InGaZnO4 (amorphous, quench rate = 270 K/ps), O atom (of a hydroxyl; neighbours Ga at 1.87 Å (which has 4 O), Zn at 2.09 Å (5 O), Ga at 2.29 Å (5 O); H at 0.980 Å; 0.98 Å from the defect) at interstitial H (charge -1; as a hydroxyl; nearest metals Ga at 2.3 Å, Ga at 2.3 Å, Zn at 2.4 Å, Zn at 2.5 Å and In at 3.2 Å)
functional: HSE06 on r²SCAN geometries
remark: such values missed their lab check; a learned potential made the glass; metals trap two of the electrons, and in HSE06 such forms are almost never as stable as charge +1; includes a lasting rearrangement of the glass
¹⁷O quadrupole coupling constant (C_Q): -4.74 MHz
asymmetry ηQ of the quadrupole coupling tensor: 0.82